Calculated properties

formula, system, method, remark, result
uncoated MgO(100) substrate, "ordered monolayer of the sulfonic acid C6H6O3S (R-SO3H → RSO3* + H*, R = phenyl, H* on a surface anion)", rev-vdW-DF2, this kind of calculation missed its lab check, "packing density with the lowest energy per molecule (out of 3.25, 3.79 and 4.55) 3.79 molecules/nm²"
non-crystalline Si2N2O, "reaction Si-O + CH3OH → Si-OCH3 + H-O of one molecule with one Si-O bond, in the activated complex formed at one typical bond 1.61 Å long, with 3 O and 1 N around the attacked silicon and 2 Si around the outgoing oxygen at 114° to the bond", r²SCAN+rVV10, a learned potential made the glass; the attacked bond doesn't fully break, imaginary wavenumber with the rest of the glass held still 826 cm-1; distance from the attacked Si to the leaving O 1.76 Å; distance from the attacked Si to the molecule's O 1.81 Å; distance from the molecule's O to the transferred H 1.36 Å; distance from the leaving O to the transferred H 1.11 Å